DFT results

Q: What does HSE03 give for Y₂W intermetallic in I4/mmm (external pressure of 2 GPa)?
A: The lowest optical phonon at the zone centre (negative if imaginary) is 104.4 cm⁻¹.

Q: What does MACE-MPA-0 (machine-learned potential) give for GdAgOS in P4/nmm?
A: The lowest optical phonon at the zone centre (negative if imaginary) is -26.86 cm⁻¹.

Q: What does HSE06+D3 give for CO2 in Pa-3 (at 2 GPa)?
A: The lowest optical phonon at the zone centre (negative if imaginary) is 88.38 cm⁻¹.

Task: estimate the PBEsol result for Ta5Mn4Co in P4/mmm.
Answer: lowest optical phonon at the zone centre (negative if imaginary) 51.05 cm⁻¹

Q: What does MACE-MPA-0 (machine-learned potential) give for GaAl₆NP₆ in Cm?
A: The lowest optical phonon at the zone centre (negative if imaginary) is 90.51 cm⁻¹.

Q: What does rVV10 give for C₈H₈BrNO₂ in P2₁ (external pressure of 2 GPa)?
A: The lowest optical phonon at the zone centre (negative if imaginary) is 35.75 cm⁻¹.

Q: What does MACE-MPA-0 (machine-learned potential) give for Co₃Pd₂Fe₃ intermetallic in P3m1?
A: The lowest optical phonon at the zone centre (negative if imaginary) is 36.74 cm⁻¹.

Task: estimate the HSE06 result for YPd₂Tl₃ intermetallic in P6/mmm.
Answer: lowest optical phonon at the zone centre (negative if imaginary) -60.05 cm⁻¹

Q: What does PET-OMAD-S (machine-learned potential) give for the molybdenum indium carbide Mo₂InC in R3m?
A: The lowest optical phonon at the zone centre (negative if imaginary) is 88.50 cm⁻¹.

Task: estimate the r2SCAN result for 21H-carborundum in P3m1 (+1.5% equibiaxial strain in (0001)).
Answer: lowest optical phonon at the zone centre (negative if imaginary) 46.05 cm⁻¹, mean electronic relative permittivity 6.671, long-wavelength refractive index (mean over directions) 2.583 and birefringence (extraordinary less ordinary index) 0.007
Experimentally, unstrained SiC (phase not stated) has a size of the birefringence of 0.043 (single crystal, at 589 nm). Experimentally, unstrained SiC (wurtzite, P63mc) has a refractive index of 2.654. Experimentally, unstrained SiC (α) has an electronic permittivity of 6.7 (from n squared).

Task: estimate the HSE06+D3(BJ) result for C3H5N5 in P21/c.
Answer: lowest optical phonon at the zone centre (negative if imaginary) 33.62 cm⁻¹

Q: What does PET-MAD-S 1.6 (machine-learned potential) give for Ba₂Mg₂AsSbF₂ in P4mm?
A: The lowest optical phonon at the zone centre (negative if imaginary) is 62.39 cm⁻¹.

Task: estimate the PBEsol result for PtCd₈ intermetallic in I4/mmm.
Answer: lowest optical phonon at the zone centre (negative if imaginary) 54.60 cm⁻¹

Q: What does SevenNet-l3i5 (machine-learned potential) give for Cu3Pb3Se5Te in P3m1?
A: The lowest optical phonon at the zone centre (negative if imaginary) is -47.11 cm⁻¹.

Task: estimate the PET-OMAD-S+D3(BJ) (machine-learned potential) result for GaAl₄AsSb₄ in Imm2.
Answer: lowest optical phonon at the zone centre (negative if imaginary) 48.58 cm⁻¹

Task: estimate the PBEsol result for NbCoNiCu in Pmmm.
Answer: lowest optical phonon at the zone centre (negative if imaginary) 149.4 cm⁻¹